DFT results

We ran v2-sregTM on tetragonal MnGa₂ [No. 123] and found that its mean density of states in a window of roughly ±0.2 eV centred on EF is 0.415 states/eV per atom, its average electron speed at the Fermi level is 5.267 10⁵ m/s, its degree of spin polarisation around EF is 13.55 % and its maximum site-projected spin moment is 2.044 μ_B.

We ran r²SCAN+D3(BJ)-ATM on rhombohedral Sc₅N₄ [No. 166] and found that its mean density of states in a window of roughly ±0.2 eV centred on EF is 0.324 states/eV per atom.

When tetragonal Ag₂Pt₃Zn [No. 123] is calculated with hybrid DFT (HSE06), the mean density of states in a window of roughly ±0.2 eV centred on EF is 0.275 states/eV per atom, the GH is 46.88 GPa, the VRH Young's modulus is 128.5 GPa, the C11 is 275.4 GPa, the C12 is 94.40 GPa and the C13 is 141.8 GPa.

When tetragonal In₂Al₃P₅ [No. 119] (under 3 GPa pressure) is calculated with DFT-LDA, the lowest zone-center optical phonon frequency (negative if imaginary) is 54.55 cm⁻¹.